Simulation summary

- first transition state for Zr–O bond cleavage in Zr(OH)2F-OZr(OH)3 (ZrO2 cluster model) by H3PO4 in water, 3 further explicit waters, etchant at 1 mol/L, a path on which the metal first binds the new group; at this point: Zr-O forms: ωB97M-V/SMD//B3LYP-D4 Zr(central)–O(leaving) Wiberg index 0.86, IAO net charge q(Zr) of the central atom 1.81 e, charge of the departing O atom in the intrinsic atomic orbital basis -0.81 e, WBI(Zr–O, forming) 0.07